DFT results

| formula | space group | system | method | remark | result | measured |
|---|---|---|---|---|---|---|
| chalcopyrite CuGaSe₂ | - | molybdenum at the copper position, site fraction 1/8 | DFT-r2SCAN | - | length of lattice vector a 5.641 Å; unit-cell edge length c 11.19 Å; average distance from the impurity site to the 4 nearest atoms 2.433 Å; volume change per atom 2.046 % | - |
| tetragonal USiSe | I4/mmm | (100)-oriented surface, 5.8 Å slab | DFT-PBEsol | - | calculated E_g 0.00 eV | - |
| tetragonal Au₂Cu intermetallic | I4/mmm | - | DFT-r2SCAN | - | calculated E_g 0.00 eV | - |
| MoSi2-type Au₂Al | - | (100)-oriented surface, 6.7 Å slab | DFT (LDA) | - | calculated E_g 0.00 eV | bulk Au2Al (phase not stated): band gap = 0 eV (metallic, no gap) |
| AgCuHgGeTe4 | I-4 | neutral Ag vacancy, 32-atom cell | DFT-r2SCAN | - | calculated energy gap between occupied and unoccupied states 0.000 eV | - |
| PdPt3S4 | P42/m | neutral Pd-on-S antisite, 32-atom cell, from the pure elements | DFT-PBEsol | - | energy of formation 2.94 eV | - |
| monoclinic In₄La₂PtLi intermetallic | Pm | - | DFT-r2SCAN | - | average volume per atom 24.2 Å³ per atom | - |
| tetragonal Nb₇Ru intermetallic | I4/mmm | - | GAM | doubtful: it includes the strain energy of another functional's geometry | formation energy from the elements -0.11 eV/atom | - |